Simulation summary

a substrate-free Hf0.5Zr0.5O2 film with a thickness of 8 cation layers, cut parallel to the (001) plane of the polar Pca21 crystal (polar direction c, Hf/Zr/Hf/Zr plane sequence, per 26 Å² cell the positive face gains 1 F⁻ and the negative face has as many O replaced with F) was studied in LDA on r2SCAN+rVV10 geometries (remark: not checked against measurements; rough, as the bare film leaves this phase), where its ΔE per added surface charge pair vs. the bare slab (HF consumed, H2O released, ΔE < 0 is favorable) equals -2.775 eV.
a substrate-free HfO2 film with a thickness of 6 cation layers, cut parallel to the (001) plane of the polar Pca21 crystal (slab at +1.5% equibiaxial strain, polar axis along [001], coverage of 1 OH⁻ (positive face) and 1 H⁺ (negative face) per 27 Å²) was studied in one-shot HSE06 on r2SCAN+rVV10 orbitals and geometries (remark: not checked against measurements; rough, as the bare film leaves this phase), where its H2O uptake energy of the bare film, normalised to the number of charge pairs placed on its faces (negative if favourable) equals -0.472 eV.
a substrate-free ZrO2 film with a thickness of 4 cation layers, cut parallel to the (011) plane of the polar Pca21 crystal (P ∥ c, 3 H2O(ads) per face and 1 H⁺ transferred (+ face → − face) per 38 Å² cell) was studied in PBEsol on r2SCAN+rVV10 geometries (remark: not checked against measurements; rough, as the bare film leaves this phase), where its change in total energy per cell when the adsorbate-free film takes up H2O (negative if stabilizing) equals -6.279 eV.